Computed values

Calculations on the (110) surface of Sc3Ir2Zn in P4/mmm (9.0 Å film) with PBEsol (remark: doubtful) yield a D(E) averaged from about 0.2 eV below to about 0.2 eV above E_F of 0.709 states/eV per atom.
Calculations on Mg5ZnGeO8 in Immm with rigid-ion Morse (force field) yield a bulk modulus K of 149 GPa.
With N12, we obtain for InPt8 in I4/mmm a formation energy per atom of -0.18 eV/atom.
Calculations on the (101) surface of V8Mo in I4/mmm (8.5 Å film) with HSE06 (remark: doubtful: it includes the strain energy of another functional's geometry) yield a surface energy of 2.75 J m⁻².
Calculations on neutral interstitial hydrogen (H_i) in GaIr2 in P2/m (24-atom cell) with rev-vdW-DF2 yield a D(E) averaged from about 0.4 eV below to about 0.4 eV above E_F of 0.522 states/eV per atom.
Calculations on a neutral barium monovacancy (V_Ba) in BaH4Ti in R-3m (42-atom cell) with HSE06 (remark: doubtful: the cells may differ in a second way, such as a distortion that only some of them made, so their differences needn't come from the stated change) yield a D(E) averaged from about 0.4 eV below to about 0.4 eV above E_F of 0.010 states/eV per atom.
Calculations on a bismuth dopant on a titanium site (Bi_Ti) in D019 InTi3 in P6_3/mmc (1 in 18) with v2-sregTM (remark: doubtful: the average over energy may be far from the value at the Fermi level itself, and can even change the other way) yield a D(E) averaged from about 0.4 eV below to about 0.4 eV above E_F of 1.203 states/eV per atom.
Calculations on Mg2Pd3Sn2 in R3m with SCAN yield a D(E) averaged from about 0.4 eV below to about 0.4 eV above E_F of 0.364 states/eV per atom.
Calculations on La2SnO5 in Pbam with SevenNet-0 (machine-learned potential) yield a volume of 13.8 Å³ per atom.
With r²SCAN, we obtain for neutral scandium on the manganese site (Sc_Mn) in MnRh6Sc in Pmmm (32-atom cell) a D(E) averaged from about 0.4 eV below to about 0.4 eV above E_F of 0.928 states/eV per atom, an electron spin polarization in an energy window around E_F of 4.86 %, a total magnetic moment per cell of 3.623 μB and a largest atomic spin magnetic moment of 3.856 μB.
With HSE06, we obtain for Ba2LaRuS6 in Fm-3m (remark: not the ground state) a magnetic moment of 0.30 μ_B/atom.
With HSE06, we obtain for neutral germanium on the iodine site (Ge_I) (next to 1 Ge and 2 Sr) in a sheet of Ge2I6Sr (27-atom cell) (remark: doubtful) an ionisation energy of 5.81 eV.
With HSEsol, we obtain for Ga3Rh2Sr2 in C2/m a D(E) averaged from about 0.4 eV below to about 0.4 eV above E_F of 0.330 states/eV per atom.
Calculations on the (11-20) surface of BaVRuO6 in P312 (10.2 Å film) with HSE12 (remark: not the ground state; doubtful: it includes the strain energy of another functional's geometry) yield a surface energy of 0.26 J m⁻².
With LDA, we obtain for theta-Al2Cu in I4/mcm a D(E) averaged from about 0.4 eV below to about 0.4 eV above E_F of 0.336 states/eV per atom.
Calculations on a (110) slab of Ni4PdPt3 in P4mm (3.8 Å film) with r²SCAN (remark: doubtful) yield a surface energy of 2.17 J m⁻².
Calculations on a (0001) slab of Pd2Pt7 in P-31m (6.8 Å film) with r²SCAN yield a ⟨d_NN⟩ of 2.764 Å, a slab thickness d between the centres of the outermost atoms of 4.555 Å and a minimum nearest-neighbour distance of 2.758 Å.
With HSE06, we obtain for a neutral I vacancy in Ca2BiI in R-3m (28-atom cell) a calculated widest gap in the density of states around E_F of 0.528 eV, a calculated ε(lowest unoccupied) − ε(highest occupied) of 0.528 eV, a total magnetic moment per cell of 1 μB and a largest atomic spin magnetic moment of 0.012 μB.
With DSH, we obtain for a neutral phosphorus monovacancy (V_P) (4-fold site) in P4Sr in P2_1/c (30-atom cell) a calculated ε(lowest unoccupied) − ε(highest occupied) of 0.720 eV, a total magnetic moment per cell of 1 μB and a largest atomic spin magnetic moment of 0.265 μB.
With LAK, we obtain for a neutral vanadium monovacancy (v_V) in AlV3Zr2 in R-3m (24-atom cell, from the pure elements) (remark: doubtful: it includes the strain energy of another functional's geometry) an energy of formation of 1.58 eV.
With revTPSS, we obtain for AsNaSr in F-43m (remark: doubtful: it includes the strain energy of another functional's geometry) a formation energy per atom of -0.90 eV/atom.
Calculations on a neutral Pb vacancy in PbCd2Te3 in Pmn21 (24-atom cell) with PBEsol yield an average displacement of first-nearest-neighbor atoms away from the defect site of -0.471 Å and a displacement d_max of the most displaced host atom of 0.787 Å.
Measurements on MgTe (P63mc) find a band gap of 3.49 eV (β, wurtzite, direct). With HSE06, we obtain for wurtzite MgTe a calculated widest gap in the density of states around E_F of 3.338 eV and a calculated ε(lowest unoccupied) − ε(highest occupied) of 3.338 eV.
With r2SCAN+SOC, we obtain for the (11-20) surface of SrHfP2 in R3m (7.6 Å film) an ionisation energy of 3.62 eV.